Calculations on a Zn atom (bonded to 4 O at 1.93 to 2.07 Å) (the lower in coupling of 2 such) in InGaZnO4 in a low-density amorphous state at 5.53 g/cm³ (sample 7, generated by quenching, no defect introduced) with r2SCAN with semicore states (remark: such values missed their lab check; a learned potential made the glass) yield a ⁶⁷Zn quadrupole coupling C_Q (eQV_zz/h) of 19.7 MHz.
Calculations on the band of the Si-I stretch of I bonded to Si (mixed with the skeletal bend at SiH2 bonded to I and O; one mode per cell) at the reacting site after the step O-H* + SiH2I2 → O-SiH2I* + HI on amorphous SiO2 with 4.1 OH per nm² (1.5 nm² cell) with r2SCAN+rVV10 (remark: not checked against measurements; one small patch, and a learned potential made the glass; the product may have lower forms; less sure, as it couples to atoms that were held) yield an infrared intensity per cell for polarization perpendicular to the surface of 0.6 km/mol.
With optB88-vdW//rev-vdW-DF2, we obtain for the conversion of adsorbed CH3NC(CH3)NC and adsorbed oxygen into adsorbed CH2NC(CH3)NC and adsorbed OH on Ru(0001) (remark: the same calculation in rev-vdW-DF2 missed its lab check) a ΔE‡ from the separately adsorbed reactants of 1.43 eV.